First-principles data

[r²SCAN+U] Co2Ga2TiO8 (C2/m): theoretical least direct gap = 2.52 eV, theoretical band gap with spin-orbit coupling = 2.45 eV
[r²SCAN+U] Pt2VO6 (C2/m): Debye mean of the sound speeds = 2.95 km/s, highest sound speed in any direction = 7.17 km/s, lowest sound speed in any direction = 1.47 km/s, acoustic impedance of a polycrystal = 49.8 MRayl, least lattice thermal conductivity at 300 K by Cahill's model = 1.07 W/(m K)